Calculated properties

1. ZnCd3Se2STe [Pm]: PET-MAD-S 1.6 (machine-learned potential) transverse acoustic velocity vT in polycrystalline form 1.830 km s⁻¹, θD from elastic constants 202.1 K
2. CaCdSn2O6 [R3]: MACE-MPA-0+D3(BJ) (machine-learned potential) transverse acoustic velocity vT in polycrystalline form 2.927 km s⁻¹, θD from elastic constants 411.2 K
3. Cd10Se8TeS [#21]: PET-MAD-S 1.6+D3(BJ) (machine-learned potential) transverse acoustic velocity vT in polycrystalline form 1.601 km s⁻¹, θD from elastic constants 175.8 K
4. MgHfB4 [#71]: PET-MAD-S 1.6 (machine-learned potential) transverse acoustic velocity vT in polycrystalline form 4.507 km s⁻¹, θD from elastic constants 690.8 K
5. InAlN2 [#115]: DFT (PBE) transverse acoustic velocity vT in polycrystalline form 3.824 km s⁻¹, θD from elastic constants 538.2 K
6. MgZnCd6S3Se5 [Cm]: PET-OMat-S (machine-learned potential) transverse acoustic velocity vT in polycrystalline form 1.892 km s⁻¹, θD from elastic constants 210.2 K
7. Zn5HgCd2S8 [#6]: Stillinger-Weber (force field) transverse acoustic velocity vT in polycrystalline form 2.624 km s⁻¹, θD from elastic constants 314.1 K
8. ZnMgO2 [#123]: DFT (PBE) transverse acoustic velocity vT in polycrystalline form 4.160 km s⁻¹, θD from elastic constants 641.3 K